DFT results

Formula  Symmetry  Method  Calculated smallest valence-to-conduction band separation at the same k-point [eV]  experiment
CsRbSc2Cl6  P63/mmc  HSE06 hybrid DFT  0.95  -
FeVO4  F-43m  r2SCAN meta-GGA  2.36  FeVO4 (P-1): optical gap = 2.1 eV